Within PBE0-D3(BJ)//ωB97X-D3(BJ), the gas-phase reaction TaBr3I2 + HI → TaBr2I3 + HBr (remark: the same calculation in ωB97M-V missed its lab check on transition metals' reaction enthalpies) is found to have an enthalpy of reaction at 298 K of 8.6 kJ/mol. the homogeneous gas reaction AlH(CH3)2 + GeH2 → AlH(GeH2CH3)(CH3) (bond insertion) was studied in CCSD(T)//ωB97X-D3(BJ), where its enthalpy of reaction at 298 K equals -169.7 kJ/mol. Within PW6B95-D3(BJ)//ωB97X-D3(BJ), the gas-phase protolysis Ni(Me-amd)2 + HI → Ni(Me-amd)I + HMe-amd (HMe-amd: N,N'-dimethylacetamidine, Me-amd: N,N'-dimethylacetamidinate) (remark: the same calculation in ωB97M-V missed its lab check on transition metals' reaction enthalpies) is found to have an enthalpy of reaction at 298 K of -46.1 kJ/mol. the gas-phase reaction GaH2(CH3) + H2 → GaH3 + CH4 was studied in ωB97M-V//ωB97X-D3(BJ), where its enthalpy of reaction at 298 K equals -25.4 kJ/mol, its ΔG_rxn (100 °C, 1 bar) equals -23.3 kJ/mol, its ΔG_rxn (200 °C, 1 bar) equals -22.6 kJ/mol, its ΔG_rxn (300 °C, 1 bar) equals -21.5 kJ/mol and its ΔG_rxn (400 °C, 1 bar) equals -20.2 kJ/mol. the gas-phase reaction MoO(CH3O)2Cl2 + CH3OH → MoO(CH3O)3Cl + HCl was studied in PW6B95-D3(BJ)//ωB97X-D3(BJ) (remark: the same calculation in ωB97M-V missed its lab check on transition metals' reaction enthalpies), where its enthalpy of reaction at 298 K equals 20.1 kJ/mol. Within PW6B95-D3(BJ)//ωB97X-D3(BJ), the gas-phase protolysis Ta(CH3O)4(OH) + H2O → Ta(CH3O)3(OH)2 + CH3OH (remark: the same calculation in ωB97M-V missed its lab check on transition metals' reaction enthalpies) is found to have an enthalpy of reaction at 298 K of 12.1 kJ/mol. the ligand redistribution NiCl2(g) + SiH(CH3)3(g) → NiHCl(g) + SiCl(CH3)3(g) was studied in PW6B95-D3(BJ)//ωB97X-D3(BJ) (remark: not checked against measurements), where its enthalpy of reaction at 298 K equals 35.1 kJ/mol. the gas-phase addition MoO2Br2 + SiH3N(CH3)2 → MoO(N(CH3)2)(SiH3O)Br2 was studied in ωB97M-V//ωB97X-D3(BJ) (remark: not checked against measurements), where its enthalpy of reaction at 298 K equals -82.3 kJ/mol, its ΔG_rxn (100 °C, 1 bar) equals -16.3 kJ/mol, its ΔG_rxn (200 °C, 1 bar) equals 2.5 kJ/mol, its ΔG_rxn (300 °C, 1 bar) equals 21.4 kJ/mol and its ΔG_rxn (400 °C, 1 bar) equals 40.2 kJ/mol. Within CCSD(T)//ωB97X-D3(BJ), the gas-phase reaction Ta(CH3)3Cl2 + HBr → Ta(CH3)2BrCl2 + CH4 (remark: the same calculation in ωB97M-V missed its lab check on transition metals' reaction enthalpies) is found to have an enthalpy of reaction at 298 K of -155.1 kJ/mol. Within CCSD(T)//ωB97X-D3(BJ), the ligand redistribution WOF4(g) + SiCl(CH3)3(g) → WOClF3(g) + SiF(CH3)3(g) (remark: not checked against measurements) is found to have an enthalpy of reaction at 298 K of -17.8 kJ/mol. Within PBE0-D3(BJ)//ωB97X-D3(BJ), the ligand redistribution Ga(CH3)3(g) + SiCl(CH3)3(g) → Ga(CH3)2Cl(g) + Si(CH3)4(g) (remark: not checked against measurements) is found to have an enthalpy of reaction at 298 K of -39.0 kJ/mol. Within ωB97M-V//ωB97X-D3(BJ), the bimolecular gas-phase abstraction step O + Zn(C2H5)2 → Zn(C2H4)(C2H5) + OH is found to have an enthalpy of reaction at 298 K of -41.0 kJ/mol, a ΔG_rxn (100 °C, 1 bar) of -50.5 kJ/mol, a ΔG_rxn (200 °C, 1 bar) of -53.3 kJ/mol, a ΔG_rxn (300 °C, 1 bar) of -56.4 kJ/mol and a ΔG_rxn (400 °C, 1 bar) of -59.5 kJ/mol. the gas-phase oxidative addition WCp2 + Cl2 → WCp2Cl2 was studied in r2SCAN-D4//ωB97X-D3(BJ) (remark: the same calculation in ωB97M-V missed its lab check on transition metals' reaction enthalpies; strong spin-orbit coupling is left out), where its enthalpy of reaction at 298 K equals -452.3 kJ/mol. the ligand redistribution Co(CH2CHCH2)(CO)3(g) + SiH2I2(g) → CoI(CO)3(g) + SiH2ICH2CHCH2(g) was studied in CCSD(T)//ωB97X-D3(BJ) (remark: not checked against measurements; a large T1 diagnostic), where its enthalpy of reaction at 298 K equals 39.5 kJ/mol. Within r2SCAN-D4//ωB97X-D3(BJ), the gas-phase protolysis PtH2(MeCp)(CH3) + H2 → PtH3(MeCp) + CH4 (remark: the same calculation in ωB97M-V missed its lab check on transition metals' reaction enthalpies) is found to have an enthalpy of reaction at 298 K of -78.5 kJ/mol. Within r2SCAN-D4//ωB97X-D3(BJ), the gas-phase ligand exchange MoHCp(CO)3 + SiH2Cl2 → MoCpCl(CO)3 + SiH3Cl (remark: not checked against measurements) is found to have an enthalpy of reaction at 298 K of 63.3 kJ/mol. Within CCSD(T)//ωB97X-D3(BJ), the gas-phase ligand exchange PtH(CH3)2Cp + BH3 → PtH2(CH3)Cp + BH2CH3 (remark: not checked against measurements) is found to have an enthalpy of reaction at 298 K of -70.4 kJ/mol. Within PBE0-D3(BJ)//ωB97X-D3(BJ), the ligand redistribution TiH2Br2(g) + AlH3(g) → TiH3Br(g) + AlH2Br(g) (remark: not checked against measurements) is found to have an enthalpy of reaction at 298 K of 47.4 kJ/mol. Within PBE0-D3(BJ)//ωB97X-D3(BJ), the gas-phase protolysis Ru(C2H5)Cp(CO)2 + HBr → RuCpBr(CO)2 + C2H6 (remark: the same calculation in ωB97M-V missed its lab check on transition metals' reaction enthalpies) is found to have an enthalpy of reaction at 298 K of -120.0 kJ/mol. the gas-phase oxidative addition Ir(C2H4)Cp + N2H4 → Ir(C2H4)(NH2)2Cp was studied in r2SCAN-D4//ωB97X-D3(BJ) (remark: the same calculation in ωB97M-V missed its lab check on transition metals' reaction enthalpies), where its enthalpy of reaction at 298 K equals -183.5 kJ/mol. Within PW6B95-D3(BJ)//ωB97X-D3(BJ), the ligand redistribution Al(C2H5)3(g) + SiCl(CH3)3(g) → Al(C2H5)2Cl(g) + Si(CH2CH3)(CH3)3(g) (remark: not checked against measurements) is found to have an enthalpy of reaction at 298 K of -67.4 kJ/mol. Within CCSD(T)//ωB97X-D3(BJ), the abstraction reaction SiH(CH3)3 + CF3 → Si(CH3)3 + CHF3 in the gas phase is found to have an enthalpy of reaction at 298 K of -51.4 kJ/mol. the gas-phase reaction SiH3N(CH3)2 + HBr → SiH3Br + HN(CH3)2 was studied in r2SCAN-D4//ωB97X-D3(BJ), where its enthalpy of reaction at 298 K equals -39.0 kJ/mol. Within CCSD(T)//ωB97X-D3(BJ), the gas-phase reaction NiCl2 + CH3CH2OH → Ni(CH3CH2O)Cl + HCl (remark: the same calculation in ωB97M-V missed its lab check on transition metals' reaction enthalpies; a large T1 diagnostic) is found to have an enthalpy of reaction at 298 K of 49.3 kJ/mol. Within r2SCAN-D4//ωB97X-D3(BJ), the ligand redistribution GeH3Cl(g) + BH3(g) → GeH4(g) + BH2Cl(g) (remark: not checked against measurements) is found to have an enthalpy of reaction at 298 K of -38.0 kJ/mol. Within ωB97M-V//ωB97X-D3(BJ), the ligand redistribution MoCl4(g) + GeH4(g) → MoHCl3(g) + GeH3Cl(g) (remark: not checked against measurements) is found to have an enthalpy of reaction at 298 K of 32.6 kJ/mol, a ΔG_rxn (100 °C, 1 bar) of 22.0 kJ/mol, a ΔG_rxn (200 °C, 1 bar) of 18.7 kJ/mol, a ΔG_rxn (300 °C, 1 bar) of 15.3 kJ/mol and a ΔG_rxn (400 °C, 1 bar) of 11.7 kJ/mol. the gas-phase oxidative addition NbCp(CO)3 + H2O → NbHCp(OH)(CO)3 was studied in r2SCAN-D4//ωB97X-D3(BJ) (remark: the same calculation in ωB97M-V missed its lab check on transition metals' reaction enthalpies), where its enthalpy of reaction at 298 K equals -61.1 kJ/mol. Within PW6B95-D3(BJ)//ωB97X-D3(BJ), the gas-phase abstraction MoH2(EtCp)2 + OH → MoH(EtCp)2 + H2O (remark: the same calculation in ωB97M-V missed its lab check on transition metals' reaction enthalpies) is found to have an enthalpy of reaction at 298 K of -208.5 kJ/mol. Within PW6B95-D3(BJ)//ωB97X-D3(BJ), the reaction SiI2(CH3)(N(CH3)2) + HI → SiI3N(CH3)2 + CH4 in the gas phase is found to have an enthalpy of reaction at 298 K of -70.2 kJ/mol. the gas-phase ligand exchange TiHCpCl2 + BH3 → TiH2CpCl + BH2Cl was studied in PBE0-D3(BJ)//ωB97X-D3(BJ) (remark: not checked against measurements), where its enthalpy of reaction at 298 K equals 91.8 kJ/mol. the reaction of V(N(CH3)2)4 with AlH3 in the gas phase to give VH(N(CH3)2)3 and AlH2(N(CH3)2) was studied in PBE0-D3(BJ)//ωB97X-D3(BJ) (remark: not checked against measurements), where its enthalpy of reaction at 298 K equals 1.5 kJ/mol. Within PW6B95-D3(BJ)//ωB97X-D3(BJ), the ligand redistribution TaH3(CH3O)2(g) + BH3(g) → TaH4(CH3O)(g) + BH2OCH3(g) (remark: not checked against measurements) is found to have an enthalpy of reaction at 298 K of 50.8 kJ/mol.